DFT results

* gas-phase ion-pair formation e⁻ + NbO(OH)(OiPr)2 → NbO(OiPr)2⁺ + OH⁻ + e⁻: ωB97M-V//ωB97X-D3(BJ) (remark: not checked against measurements) thermochemical threshold energy at 0 K 10.29 eV
* silanol-terminated SiO₂(101) in the α-cristobalite structure, α_OH = 4.9 OH/nm² (single silanols only), reaction O-SiH2(NEt2)* + O3 → O-SiH2(NEtCHMe-OOOH)* (oxidant's insertion; following O-H* + SiH2(NEt2)2 → O-SiH2(NEt2)* + HNEt2; the grafted Si is bonded to one O of the surface), A = 1.63 nm² per surface cell: r²SCAN+rVV10 (remark: other bonds change too) length of the new C-O bond in the product 1.49 Å, length of the new H-O bond in the product 0.97 Å
* melt-quenched amorphous InGaZnO₄ (quench rate 270 K/ps), O atom (neighbours Ga at 1.86 Å (which has 4 O), Ga at 1.88 Å (5 O), In at 2.22 Å (6 O)), defect-free, melt-quenched sample 7, broadened by 1 eV, energy scale aligned to the experimental peak of ZnO: r²SCAN with half a core hole (remark: not checked against measurements; a learned potential made the glass) peak cross-section of the O K-edge absorption (1st of 3 peaks) 1.42 Mb, peak cross-section of the O K-edge absorption (2nd of 3 peaks) 0.79 Mb, peak cross-section of the O K-edge absorption (3rd of 3 peaks) 0.50 Mb
* hydroxylated anatase TiO₂(001) (4.7 terminal OH nm⁻²), reaction OH* + N2H4 → NHNH2* + H2O (surface group's replacement), A = 1.28 nm² per surface cell: rev-vdW-DF2//r²SCAN+rVV10 (remark: not checked against measurements; a barrierless path may exist) activation barrier (from the adsorbed state) 0.74 eV, transition-state energy (relative to the separated reactants) -0.13 eV, reverse barrier (from the adsorbed products) 0.03 eV, overall barrier (largest rise from any state to a later one, desorption included) 1.22 eV
* one CO molecule on free-standing monolayer 1H-MoS₂, vacancy of one Mo plus all six S neighbours, at the physisorption minimum: r²SCAN+rVV10 (remark: the molecule can also react with the sheet) distance of its centre of mass from the sheet's mid-plane 3.69 Å, lateral distance of its centre of mass from the defect's centre 0.62 Å, angle between the line from the molecule's O to its C and the normal that points away from the sheet 146 degrees, Bader charge of the molecule -0.02 e, shortest distance from the molecule's C to the sheet's S 3.62 Å, shortest distance from the molecule's C to the sheet's Mo 4.25 Å
* baddeleyite-type HfO₂, W–Ba defect pair (W_Hf–Ba_Hf), charge -1, spin 1/2, about C1 symmetry, nucleus: Hf with 7 O at 2.04 to 2.30 Å, 3.4 Å from the atom with the most spin: DD-PBE0 on HSE06 geometries net spin on the atom (in its Voronoi cell) 0.006 electrons
* baddeleyite (ZrO₂), Cl on the O site, 3-coordinate O site, mean O–Zr bond length 2.09 Å, spin-only moments 0 μB (charge +1) and 1 μB (charge 0): r2SCAN (remark: such values missed their lab check) relaxation energy (charge +1, from the geometry of charge 0) 0.63 eV, Huang Rhys factor (charge +1, from the geometry of charge 0) 12, effective phonon energy (charge +1, along the +1/0 configuration coordinate) 42 meV, effective phonon energy (charge 0, along the +1/0 configuration coordinate) 28 meV
* CH₂CHCHCH₂-precovered Ru(0001) (1.9 CH₂CHCHCH₂ per nm²) with adsorbed Ru(CH₂CHCHCH₂)(CO)₃, in-plane cell area 1.59 nm²: rev-vdW-DF2 (remark: this method missed its lab check on clean surfaces; a ligand is bound by another atom than usual) adsorption energy (negative if bound) -4.00 eV, change in adsorption energy from the clean surface (positive if weaker) 0.23 eV
* A-type La₂O₃, H–Sr defect pair (Hᵢ–Sr_La), charge 0, C1 symmetry, local vibrational mode: the 3rd highest of 3, a bend or wag of H across its bond to O: HSE06 at r²SCAN's lattice (remark: may lie within the host's longitudinal optical band) harmonic wavenumber 630 cm-1
* amorphous In-Zn-O with In:Zn = 2:1, In atom (with a share of the trapped electrons; neighbours O at 2.11, 2.13 and 2.25 Å; nearest metal In at 2.80 Å; 1.73 Å from the defect) at an O vacancy (charge 0; the missing O was bonded to 3 In; nearest metals In at 1.7 Å, In at 2.3 Å, In at 2.5 Å, In at 3.0 Å and In at 3.2 Å): HSE06 ΔSCF on r²SCAN geometries (remark: not checked against measurements; a learned potential made the glass; the structure isn't a minimum in HSE06) core-level In 3d binding-energy shift (relative to its element's mean in the defect-free film) -0.06 eV
* Zn/W co-doped tetragonal Hf₀.₅Zr₀.₅O₂ (P42/nmc) with 6.25% Zn and 6.25% W on the cation sites, σ = 0, single SQS configuration, Hf₁₄Zr₁₄Zn₂W₂O₆₄: r²SCAN+rVV10 mean Bader charge of Zn 1.39 e, mean Bader charge of Hf 2.73 e, mean Bader charge of Zr 2.69 e, mean Bader charge of W 3.14 e, mean Bader charge of O -1.33 e
* tetragonal (P42/nmc) ZrO2 with Al on 12.5% of the cation sites and compensating vacancies on 3.12% of the O sites, clamped to the polar phase's (111) plane at +2% biaxial strain, in its own lowest orientation, one quasi-random Zr28Al4O62 cell: PBEsol (remark: not checked against measurements; the tetragonal cell is distorted, and is tetragonal only on average) mean optical permittivity 5.19
* GaN(101̄0) surface passivated with one fluorine atom on every top-layer gallium and one hydrogen atom on every top-layer nitrogen, etch step *GaF + HF(g) → *GaF-F + H (on 1 N) (HF splitting its H-F bond), simulation cell of 0.99 nm²: rev-vdW-DF2//r²SCAN+rVV10 (remark: not checked against measurements; a higher saddle may lie on the way; the saddle covers only a later part of the step; the saddle covers only part of the step) reverse barrier 0.95 eV
* Si(111) terminated with one Cl per outermost Si atom, etch step (*Si)3SiCl + Br(g) → (*Si)2SiBrCl + *Si• (Br• breaking the Si-Si back bond), surface area of 1.15 nm² per cell: rev-vdW-DF2//r²SCAN+rVV10 (remark: not checked against measurements; without the halogen atom's spin-orbit coupling) adsorption energy before reaction (negative if bound) -0.30 eV, reaction energy (from the separated reactants to the product) 0.29 eV
* breaking of the Si-O bond in a cluster model of SiO₂, Si(OSiH₃)(OH)₂-OSiH₃, on reaction with OH⁻ in the aqueous phase, without additional explicit water molecules, etchant 1 mol L⁻¹, associative route: r²SCAN-D4/SMD//B3LYP-D4 (remark: this method missed its lab check; with so few waters the separated reactants lie too high, so the etchant seems too reactive) Gibbs energy of the reactant complex relative to the separated reactants (25 °C) -62.4 kJ/mol, Gibbs energy of the first transition state relative to the separated reactants (Si-O forms and H transfer, 25 °C) -3.8 kJ/mol, Gibbs energy of the intermediate relative to the separated reactants (adduct, 25 °C) -57.3 kJ/mol, Gibbs energy of the second transition state relative to the separated reactants (Si-O breaks, 25 °C) -32.8 kJ/mol, Gibbs energy of the product complex relative to the separated reactants (25 °C) -57.6 kJ/mol
* reaction CN* → C* + N* on Sc/Si-terminated ScSi(010) (axes c < a < b): rev-vdW-DF2 (remark: not checked against measurements) reaction energy (each species adsorbed separately) 0.91 eV
* polar orthorhombic (Pca21) ZrO2 with V on 12.5% of the cation sites and N on 6.25% of the anion sites, stress-free, one quasi-random Zr28V4O60N4 cell, uniform polarization reversal with the polar and spacer layers swapping roles: r²SCAN+rVV10 (remark: not checked against measurements; the polar phase is strongly distorted; a more distorted form of the stress-free polar phase is lower) switching barrier 18.9 meV per formula unit, energy of the reversed state relative to the start, with the dopants left in place 19.0 meV per formula unit, spontaneous polarization (half the charge switched along c) 30.8 μC/cm²
* Ag diffusion along the coincidence interface of Cu(111) with N-terminated WC-type TaN(0001), matched at 4:3 surface cells, rotated by 30°, TaN strained by -0.6% and -0.6%: PBEsol (remark: the same calculation in r2SCAN missed its lab check; an idealized interface) energy of the substitutional Ag above the most stable state of Ag there 0.00 eV, energy of the pair of substitutional Ag and a vacancy on Cu sites above the most stable state of Ag there 0.37 eV
* the reaction NiCp(NO)* → Ni(cyclo[CCHCHCHCH])(NO)* + H* on Ni-terminated δ-Ni2Si(100) (axes b < a < c) precovered with 13.4 Si per nm², 1.05 nm² cell: rev-vdW-DF2 (remark: the surface itself rearranges) C-H distance in the transition state (breaking bond) 1.71 Å, magnitude of the transition state's imaginary frequency (rigid slab) 701 cm-1, net Bader charge on the adsorbate in the transition state -3.03 e, zero-point correction to the forward barrier -0.20 eV
* water-induced Ge–N bond breaking at an oxidized germanium nitride surface under aqueous conditions (cluster model: GeF₃-NHGe(OH)₃), model with 3 extra explicit waters, reacting associatively in pure water: PBE0-D3(BJ)/SMD//B3LYP-D4 (remark: this method missed its lab check; in ωB97M-V/SMD it lies below a neighboring minimum, so is no barrier from that side) Gibbs energy of the second transition state relative to the separated reactants (H transfer, 25 °C) -24.5 kJ/mol
* β-Si₃N₄(0001) surface with 6.0 NH₂/nm² and 6.0 NH/nm², reaction N-H* + N-AlMe(OiPr)* → (N)2Al(OiPr)* + CH4 (later ligand exchange; following N-H* + AlMe2(OiPr) → N-AlMe(OiPr)* + CH4; the grafted Al is bonded to one N and two NH2 of the surface), in-plane supercell area of 1.50 nm²: RPBE//r²SCAN+rVV10 (remark: not checked against measurements) reaction energy (to the separated products, at the best site found) -1.36 eV
* β-Ga₂O₃ (space group #12), Ir on the Ga site, octahedral Ga position, charge q = 0, defect density 1e20 cm⁻³, isotropic average: HSE06 (partly with r²SCAN force constants) + T-matrix and Boltzmann transport (remark: the same calculation in r2SCAN missed its lab check; probably a little high, from the phonon mesh) reduction of the lattice thermal conductivity at 300 K 8.5 %, added thermal resistivity at 300 K 5.7 m K/kW
* bond-breaking step CH₃CH₂I* → C₂H₅* + iodine adatom on molybdenum (110) with a preadsorbed PF₃ density of 3.6 nm⁻², in-plane cell area 1.12 nm²: harmonic transition-state theory on rev-vdW-DF2 (remark: this method missed its lab check on clean surfaces' barriers; further bonds break past the saddle) log10 of the forward rate constant in s⁻¹ (200 °C) 12.1, log10 of the forward rate constant in s⁻¹ (300 °C) 12.2, log10 of the forward rate constant in s⁻¹ (400 °C) 12.3, log10 of the backward rate constant in s⁻¹ (300 °C, per site at unit coverages) -5.2
* breaking of the Ga-As bond in a cluster model of GaAs, Ga(OH)₂(H₂O)-AsH₂, on reaction with HF in the aqueous phase, 1 further explicit water, 1 mol/L etchant, metal-first pathway (the new group binds the metal first): ωB97M-V/SMD//B3LYP-D4 (remark: this method missed its lab check; the metal has fewer neighbors than in many solids, so may react far more easily than its film; the metal may hold too few waters; ωB97M-V's barriers on metals are below measured ones) gas-phase electronic part of the Gibbs energy barrier at 25 °C 132.3 kJ/mol, continuum solvation part of the Gibbs energy barrier at 25 °C -44.7 kJ/mol, zero-point part of the Gibbs energy barrier at 25 °C -14.0 kJ/mol, thermal enthalpy part of the Gibbs energy barrier at 25 °C -1.8 kJ/mol, entropic (-TΔS) part of the Gibbs energy barrier at 25 °C 3.9 kJ/mol
* amorphous Ga-Zn-O with Ga:Zn = 2:1, Ga atom (bonded to 5 O; 3.51 Å from the defect) at an O vacancy (charge +2; the missing O was bonded to 3 Ga; nearest metals Ga at 2.0 Å, Ga at 2.5 Å, Ga at 3.1 Å, Ga at 3.5 Å and Ga at 3.5 Å): r2SCAN (remark: not checked against measurements; a learned potential made the glass; without the cell's charged background, about 0.2 eV higher per unit of positive charge; with the core hole its sign may differ) initial-state Ga 1s binding-energy shift (relative to its element's mean in the defect-free film) -0.17 eV, initial-state Ga 1s binding-energy shift (relative to the same atom without the defect) 0.21 eV
* PF₂O(ads) on Rh(100): rev-vdW-DF2 net Bader charge on the adsorbate -0.41 e, work function change on adsorption (one adsorbate per 1.16 nm²) 0.28 eV, highest harmonic wavenumber of the adsorbate 871 cm-1
* wurtzite-type Al₀.₇₅Sc₀.₂₅N containing Zr at 6.25% of cation sites and charge-balancing cation vacancies at 2.08% of cation sites, (0001) layer under equibiaxial strain of -3%, one Al₃₂Sc₁₂Zr₃N₄₈ special quasi-random cell, domain-wall-free polarity inversion through the h-BN-like layered structure: HSE06 on r²SCAN+rVV10 geometries calculated band gap (at the transition state) 2.89 eV
* *Mo(PF₃)₆ → *Mo(PF₃)₅ + *PF₃ on the Si-terminated (110) facet of Mo₅Si₃: r²SCAN+rVV10//rev-vdW-DF2 (remark: this method puts whole depositions too far uphill) reaction energy (each species adsorbed separately) -1.07 eV
* bond-breaking step HCHO* → HCO* + hydrogen adatom on iridium (111) with a preadsorbed PF₃ density of 2.9 nm⁻², in-plane cell area 1.03 nm²: RPBE//rev-vdW-DF2 (remark: the saddle is mainly another motion than the bond's breaking) activation barrier from the adsorbed reactant 0.13 eV, reverse activation barrier from the separately adsorbed products 0.74 eV
* amorphous In-Ga-O with In:Ga = 2:1, O atom (neighbours Ga at 1.98 Å (which has 5 O), In at 2.14 Å (5 O), In at 2.18 Å (6 O), In at 2.27 Å (6 O)), defect-free, melt-quenched sample 8, broadened by 1 eV, energy scale aligned to the experimental peak of ZnO: r²SCAN with half a core hole (remark: not checked against measurements; a learned potential made the glass) peak cross-section of the O K-edge absorption (1st of 4 peaks) 1.11 Mb, peak cross-section of the O K-edge absorption (2nd of 4 peaks) 0.93 Mb, peak cross-section of the O K-edge absorption (3rd of 4 peaks) 0.83 Mb, peak cross-section of the O K-edge absorption (4th of 4 peaks) 0.44 Mb
* initially bare tetragonal SrTiO3(001), SrO-ended, after replacing 14.9 O per nm² by S, surface area of 1.21 nm² per cell: r²SCAN+rVV10 (remark: a rebuilt layer, which a real surface needn't reach; the slab may be too thin) mean Bader charge (added S bonded to 3 Sr and 1 Ti, with at least one of those over 0.6 Å above it) -1.23 e, mean S-Sr bond length (added S bonded to 3 Sr and 1 Ti, with at least one of those over 0.6 Å above it) 2.951 Å, mean S-Ti bond length (added S bonded to 3 Sr and 1 Ti, with at least one of those over 0.6 Å above it) 2.341 Å
* sublimation Zr2(C6H15NSi)2(NMe2)4(s) → Zr2(C6H15NSi)2(NMe2)4(g) (C6H15NSi has SMILES CC[Si]([N-2])(CC)CC), hypothetical molecular crystal, P21/c, primitive cell containing 2 f.u., structure prototype: the Ti analog: rev-vdW-DF2 (remark: this method missed its lab check on differences between like compounds) change in zero-point energy on sublimation -1.2 kJ/mol